Simulation summary

a Si vacancy near the interface of SiO2 on relaxed Si0.5Ge0.5(001), 3.3 Å into the Si0.5Ge0.5 from interface 2, at a site bonded to 2 Ge + 2 Si by HISS (remark: one site in one model; shallow levels aren't counted; a nearby site is lower; a lower state of another sort isn't counted; includes a wider rearrangement of the stack) -> preferred charge state in the p-type limit (Fermi level at the Si0.5Ge0.5 VBM) 0.00 e, favored charge state under n-type-limit conditions, E_F = E_C of Si0.5Ge0.5 -2 e